compound; case; theory; remark; ¹⁷O C_Q [MHz]
low-density amorphous structure of InGaZnO4 at 5.53 grams per cubic centimetre; "O atom (bonded to 1 In, 2 Ga and 1 Zn; 3.01 Å from the defect) at interstitial H (charge -1; as H on metal; nearest metals Ga at 1.5 Å, Ga at 2.7 Å, Ga at 2.8 Å, Ga at 3.2 Å and Zn at 3.3 Å)"; HSE06 on r2SCAN geometries; "such values missed their lab check; a learned potential made the glass; usually not the lowest form at this charge; includes a lasting rearrangement of the glass"; 2.38
amorphous oxide of In and Ga in the atomic ratio 1:5; "O atom (bonded to 2 In and 1 Ga; 3.34 Å from the defect) at an O vacancy holding one H (charge +1; as H on metal; the missing O was bonded to 1 In and 2 Ga; nearest metals Ga at 1.9 Å, Ga at 2.1 Å, In at 2.2 Å, Ga at 3.6 Å and Ga at 3.6 Å)"; HSE06 on r2SCAN geometries; "such values missed their lab check; a learned potential made the glass"; 6.50
amorphous In-Ga-Zn oxide (In:Ga:Zn = 1:2:1); "O atom (bonded to 2 In, 1 Ga and 1 Zn; 3.78 Å from the defect) at interstitial H (charge -1; as a hydroxyl; nearest metals Ga at 2.5 Å, Ga at 2.5 Å, Ga at 2.8 Å, In at 2.8 Å and In at 3.0 Å)"; HSE06 on r2SCAN geometries; "such values missed their lab check; a learned potential made the glass; it may ionize in a larger cell; metals trap two of the electrons, and in HSE06 such forms are almost never as stable as charge +1; includes a lasting rearrangement of the glass"; -2.40
amorphous In-Zn oxide (In:Zn = 1:3); "O atom (bonded to 2 In and 2 Zn; 3.01 Å from the defect) at an O vacancy (charge 0; the missing O was bonded to 1 In and 3 Zn; nearest metals Zn at 1.6 Å, Zn at 1.8 Å, Zn at 1.8 Å, In at 2.6 Å and Zn at 3.1 Å)"; LAK on r2SCAN geometries; "such values missed their lab check; a learned potential made the glass; the sign means little, as η is near 1"; -1.29